- (100)-oriented Bi2In5Te surface in I4/mcm, #140: r2SCAN+rVV10 work function 4.3 eV
- Ag2GeSeS2 in Cc: the study of doping limits (r2SCAN+rVV10, against HSE06's band edges) p-type Fermi-level pinning energy above the valence-band maximum -0.15 eV
- Lu15YO16Se8 in Cm: r2SCANh theoretical bandgap 3.1 eV
- C6N4 (tetracyanoethylene) in P21/c, #14, (20-1) surface: r2SCAN+rVV10 E_surf 0.2 J/m²
- ZrTiN2 in R-3m, (10-14) surface: GGA-PBEsol work function 2.6 eV
- Al3AgAs2Se2 in P-4m2, #115: HSE formation energy -0.7 eV atom⁻¹
- ZnLa2O4 in Pnma, #62: r²SCAN (remark: without LO-TO splitting) maximum zone-center phonon frequency (no LO-TO splitting) 662 cm^-1
- Zn7PtO16 in R-3, #148: r2SCANh formation energy -0.7 eV atom⁻¹
- (110)-oriented Hf3Ge surface in P42/n, #86: BEEF-vdW, on RPBE's structures H adsorption energy (BEEF-vdW) -0.86 eV
- Ni3Th3As4 in I-43d, #220: r²SCAN magnetic moment per atom 0.0 μ_B/atom
- V3TiC2 in Cm, #8, spin-paired calculation: r²SCAN theoretical bandgap 0.0 eV
- (112)-oriented GaPt5P surface in P4/mmm, #123: r²SCAN E_surf 1.5 J/m²
- W4TaN6 in P63/mcm, #193: r²SCAN K0 342 GPa
- (111)-oriented AlPd5P surface in P4/mmm, #123: r²SCAN work function 4.8 eV
- (111)-oriented AlGaBaTe4 surface in P4/nbm, #125: r²SCAN (remark: on (111), next to Al and Te) ΔE‡_diss from H2(g) (r²SCAN) 0.91 eV, r2SCAN H2* dissociation barrier 0.99 eV, ETS for H2 dissociation in r2SCAN 0.91 eV, DFT-r2SCAN energy of side-by-side H2 dissociation products 0.40 eV
- Sc3BO6 in Pnma, #62: DD-RSH-CAM theoretical Eg^dir − Eg (DD-RSH-CAM) 0.22 eV
- Nd2Ru2O7 in Fd-3m, (110) surface: r²SCAN (remark: on (110), C next to Ru, H to O and Ru) r2SCAN CH4* dissociation barrier 0.85 eV, ΔE‡_diss from CH4(g) (r²SCAN) 0.67 eV, ETS for CH4 dissociation in r2SCAN 0.67 eV
- Zn4KSbO7 in P63mc, #186: HSE theoretical minimum direct band gap 2.88 eV
- BPS4 (boron thiophosphate) in I222, #23, (011) surface: r2SCAN+rVV10 E_surf 0.1 J/m²
- V2Mn3Ca2Ba7O20 in R-3m, #166: r2SCAN+U K0 96 GPa
- Ti2Hf3Pb5O15 in Cm, #8: r²SCAN crystal density 9.25 g/cm³, energy above the convex hull of competing phases 23 meV/atom, atomisation energy per atom 6.07 eV atom⁻¹
- tetragonal barium tetrafluorostannate: HSE theoretical bandgap 4.4 eV
- AlSrSiN3 in P21, #4: DD-RSH-CAM theoretical DD-RSH-CAM band gap 5.47 eV
- In2TeO6 (indium tellurate) in P42/mnm, #136: r²SCAN crystal density 6.77 g/cm³, energy above the convex hull of competing phases 24 meV/atom, atomisation energy per atom 4.24 eV atom⁻¹